## MgBa₂B₂O₆ [R-3m]
TPSS results
hole mass (harmonic mean over directions): 1.295 m_e

## ordered Ga₀.₇₅Al₀.₂₅N [P3m1], uniaxial ε_[0001] = +1.6%, ε_⊥ = 0
GLLB-SC results
hole mass (harmonic mean over directions): 0.634 m_e

## SnCdPb₃Te₅ [R3m], biaxial ε_∥ = +1.6%, (0001) plane
r2SCAN results
hole mass (harmonic mean over directions): 0.201 m_e
energy relative to the unstrained cell: 3.306 meV/atom
mean in-plane stress, positive in tension: 1.014 GPa

## In2Al2PSb3 [P-4m2]
LDA results
remark: doubtful: the gap is so narrow that the bands may be inverted
hole mass (harmonic mean over directions): 0.068 m_e

## ZrGeO₄ [I4₁/a], biaxial ε_∥ = -1%, (001) plane
PBEsol results
remark: doubtful
hole mass (harmonic mean over directions): 1.444 m_e

## Ac₂SH₄ [R-3m]
TM results
hole mass (harmonic mean over directions): 0.435 m_e

## wurtzite CdSe [P6₃mc], uniaxial strain ε = -2.4% along [1-100]
OFR2 results
hole mass (harmonic mean over directions): 0.230 m_e
energy relative to the unstrained cell: 1.778 meV/atom
uniaxial stress, positive in tension: -0.907 GPa
experiment: unstrained CdSe (P63mc): hole mass = 0.6 m_e (density-of-states)

## ZnPb₅Se₆ [C2/m], uniaxial strain ε = +1% along [001]
vdW-DF2 results
hole mass (harmonic mean over directions): 0.326 m_e

## SrMg2Sb2O8 [R-3], +1.5% biaxial strain in the (0001) plane
PBEsol results
hole mass (harmonic mean over directions): 2.709 m_e
energy relative to the unstrained cell: 2.972 meV/atom
mean in-plane stress, positive in tension: 2.497 GPa

## CrSCl [Pmmn]
rev-vdW-DF2 results
hole mass (harmonic mean over directions): 0.386 m_e
largest spin moment on one atom: 2.884 μB
magnetocrystalline anisotropy (positive for an easy axis): -0.008 meV/atom
magnetocrystalline anisotropy per volume (positive for an easy axis): -0.067 MJ/m³
orbital moment of the most magnetic element: -0.021 μB

## InHOSe [P21/m]
PBEsol results
remark: doubtful
hole mass (harmonic mean over directions): 0.357 m_e

## HgLi₂SiS₃Se [Cm]
r2SCAN results
remark: doubtful
hole mass (harmonic mean over directions): 1.430 m_e

## N [Immm], at a pressure of 3 GPa
rev-vdW-DF2 results
remark: doubtful
hole mass (harmonic mean over directions): 3.728 m_e

## C₆F₈O₄ [P-1], at a pressure of 3 GPa
r2SCAN+D3(BJ) results
remark: doubtful
hole mass (harmonic mean over directions): 8.070 m_e

## Hf₄Ba₅O₁₃ [I4/mmm], uniaxial strain ε = -1% along [001]
PBEsol results
remark: doubtful
hole mass (harmonic mean over directions): 1.403 m_e

## Al₆Si₅ [R-3c]
vdW-DF3-opt2 results
hole mass (harmonic mean over directions): 0.356 m_e

## C₈H₆Se₂ [P2₁/c], at a pressure of 1 GPa
rVV10 results
hole mass (harmonic mean over directions): 1.984 m_e

## C16H10ZnN4O2 [P-1], -2.4% uniaxial strain along [100]
r2SCAN+D3(BJ) results
remark: doubtful: the cell isn't fully relaxed
hole mass (harmonic mean over directions): 2.186 m_e
energy relative to the unstrained cell: 0.038 meV/atom
uniaxial stress, positive in tension: -0.105 GPa

## Al₃Ga₃InAs₇ [R3m], biaxial ε_∥ = -0.75%, (0001) plane
PBEsol results
hole mass (harmonic mean over directions): 0.169 m_e
energy relative to the unstrained cell: 1.251 meV/atom
mean in-plane stress, positive in tension: -1.150 GPa

## Al₄B₃P₃As₄ [R3m], uniaxial strain ε = +0.75% along [0001]
AK13 results
hole mass (harmonic mean over directions): 0.357 m_e

## Pt₂SnZrS₈ [C2/m], at the lattice parameters of TiSnPt₂S₈
PBEsol results
hole mass (harmonic mean over directions): 0.679 m_e

## K₃Cs₃H₄F₂ [C2]
r2SCAN+D3(BJ)-ATM+SOC results
hole mass (harmonic mean over directions): 1.281 m_e

## ZnBaNaSb [F-43m], at the lattice parameters of NaBaHgSb
mBJ results
remark: doubtful
hole mass (harmonic mean over directions): 0.535 m_e

## CdAg₂SiSeTe₃ [Aem2], ordered Cm structure with 42% unlike-atom pairs
r2SCAN results
hole mass (harmonic mean over directions): 0.302 m_e
energy relative to the Cm order with 50% unlike pairs: 1.037 meV/atom

## InHgCuTe₃ [Cm]
TASK results
remark: doubtful: the gap is so narrow that the bands may be inverted
hole mass (harmonic mean over directions): 0.130 m_e

## GdSiO [R-3m]
r2SCAN results
hole mass (harmonic mean over directions): 0.827 m_e
largest spin moment on one atom: 6.748 μB

## Al₄Ga₄Te₃SeS₄ [P3m1], uniaxial ε_[11-20] = -4.5%, ε_⊥ = 0
HSE06+D3 results
remark: doubtful
hole mass (harmonic mean over directions): 0.272 m_e

## Mg₂Zn₂SSe₃ [P3m1]
PBEsol results
hole mass (harmonic mean over directions): 0.373 m_e

## tetragonal WO₃ [P4/nmm], sheared by +6.75% between the [100] and [001] axes
GLLB-SC results
remark: doubtful
hole mass (harmonic mean over directions): 1.498 m_e

## GaScB₂O₆ [R-3]
AM05 results
hole mass (harmonic mean over directions): 2.019 m_e

## corundum-type In₂O₃ [R-3c], sheared by +6.75% between the [1-100] and [11-20] axes
PBEsol results
remark: doubtful
hole mass (harmonic mean over directions): 1.395 m_e

## Ac₂OH₄ [R-3m]
mBJ results
hole mass (harmonic mean over directions): 0.946 m_e